Calculated properties

Task: estimate the PET-MAD, in a cluster expansion on structures that the potential relaxed and DFT didn't result for Hf3Zr3RhIn2 [P-62m] (pair: Hf Zr).
Answer: disordering temperature T$_{dis}$ (MLIP-CE) 530 K, onset temperature of the fully disordered phase (ML-potential cluster expansion) 3720 K, anti-site defect concentration at T = 1000 K (MLIP-trained CE) 32.3 % and E$_{ord}$ (MLIP-CE) 21 meV/atom

Task: estimate the optB86b-vdW result for Sr$_4$Sb$_4$I$_3$ [#139].
Answer: ΔH$_f$ -1.13 eV per atom

Task: estimate the r2SCAN result for AlHS$_2$ [#9].
Answer: calculated density 1.97 g/cm3, ΔE vs. competing phases 22 meV/atom and E$_{coh}$ 3.78 eV per atom

Q: What does a calculation of effective masses (r²SCAN on HSE06's structure, without spin-orbit coupling) give for HgAl$_2$S$_4$ [#82]?
A: The mean hole effective mass m$_h$* is 2.32 m0, the DOS effective mass of electrons m$_{de}$ is 0.29 m0, the minimum directional electron effective mass is 0.25 m0, the electron effective mass in the heaviest direction is 0.42 m0, the interband spacing to the next-higher band at the electron band edge is 1.48 eV and the hole DOS mass is 6.75 m0.

Task: estimate the r2SCAN result for Hg$_2$AuTaF$_6$ [#162].
Answer: calculated density 9.39 g/cm3, ΔE vs. competing phases 48 meV/atom, E$_{coh}$ 4.09 eV per atom and density of states at the Fermi energy 0.07 per eV per atom

Q: What does rev-vdW-DF2 give for K2ReNCl4 [P4mm]?
A: The net spin moment is 0.00 μB/atom.

Task: estimate the r2SCAN result for KGeSiH [#12].
Answer: net spin moment 0.00 μB/atom

Task: estimate the r2SCAN result for Mg$_2$PtCd [#225].
Answer: calculated density 8.46 g/cm3, ΔE vs. competing phases 33 meV/atom, E$_{coh}$ 3.07 eV per atom and density of states at the Fermi energy 0.28 per eV per atom